Simulation summary

[DFT-HSE06] interstitial H near the interface of Al2O3 on As-terminated In0.5Ga0.5As(001), 0.3 Å into the amorphous Al2O3 from interface 2, the lower As-terminated (001) face of In0.5Ga0.5As against Al2O3, bonded to 1 O at charge +1, bonded to 2 Al at charge -1 (remark: one site in one model; a metastable level; includes a wider rearrangement of the stack; the H stays a proton, with its electrons on the stack's own atoms; its depth differs with its charge; this method missed its lab check): (0/-1) charge transition level above the VBM of In₀.₅Ga₀.₅As = 0.29 eV, thermodynamic transition level (0/-1), energy below the conduction band edge of In₀.₅Ga₀.₅As = 0.23 eV, thermodynamic transition level ε(0/-1) relative to the valence band maximum of amorphous Al₂O₃ = 3.88 eV, thermodynamic transition level (0/-1), energy below the conduction band minimum of amorphous Al₂O₃ = 1.56 eV